DFT results

Task: estimate the r²SCAN result for an O atom (neighbours Ga at 1.88 Å (which has 4 O), Zn at 1.98 Å (3 O), Zn at 2.04 Å (4 O), In at 2.37 Å (5 O); 3.19 Å from the defect) at an O vacancy (charge +1; the missing O was bonded to 1 In and 2 Zn; nearest metals Zn at 1.9 Å, Zn at 2.0 Å, In at 2.7 Å, Ga at 3.6 Å and Zn at 3.6 Å) in amorphous InGaZnO$_4$ cooled from the melt at 270 K/ps (remark: a learned potential made the glass; this form is never the stable one in HSE06).
Answer: net s spin on the atom (in its PAW sphere) 0.005 electrons and net p spin on the atom (in its PAW sphere) 0.046 electrons

Task: estimate the transition-state theory on HSE06-D3(BJ)//r2SCAN+rVV10 result for the etch step (*O)SiF3 + H2O(g) → *OH + SiF3(OH)(g) (H2O breaking the last Si-O back bond; once the site has reacted with 1 HF) on α-quartz SiO2(0001) with 9.7 geminal silanols per nm² (1.44 nm² cell) (remark: r2SCAN+rVV10 missed its lab check on barriers).
Answer: log10 of the rate of crossing the barrier in s⁻¹ (from the gas at 1 Torr, per free site, 25 °C) -13.3, log10 of the rate of crossing the barrier in s⁻¹ (from the gas at 1 Torr, per free site, 250 °C) -7.2, log10 of the rate of crossing the barrier in s⁻¹ (from the gas at 1 Torr, per free site, 600 °C) -3.8, log10 of the rate constant of crossing the barrier in s⁻¹ (from the adsorbed state, 25 °C) -7.4, log10 of the rate constant of crossing the barrier in s⁻¹ (from the adsorbed state, 250 °C) 1.3 and log10 of the rate constant of crossing the barrier in s⁻¹ (from the adsorbed state, 600 °C) 6.0